When YNiAuZn in R3m ((0001) in-plane biaxial strain of +0.75%) is calculated with MS-PBEl, the volume is 18.5 Å³ per atom.

We ran DFT (LDA) on ZrCuSn in P6<sub>3</sub>mc and found that its volume is 17.9 Å³ per atom.